DFT results

Crystal; Space group; Case; Method; Remark; Principal ²⁹Si hyperfine value (smallest in size) [MHz]; Principal ²⁹Si hyperfine value (middle in size) [MHz]; Principal ²⁹Si hyperfine value (largest in size) [MHz]
diamond cubic Si; Fd-3m; N on Si's site next to interstitial O, charge 0, spin 1/2, about C1 symmetry, nucleus: Si with 4 Si at 2.35 to 2.36 Å, 3.72 Å from the atom with the most spin; HSE06; the isotropic part lacks core polarization; -29.4; -30.8; -42.2
beta-Si3N4; P63/m; Ti on Si's site, charge -1, spin 1/2, about Cs symmetry, nucleus: Si with 4 N at 1.68 to 1.76 Å, 3.0 Å from the atom with the most spin, mean of 2 alike; HSE06; the isotropic part lacks core polarization; -15.3; -16.4; -17.3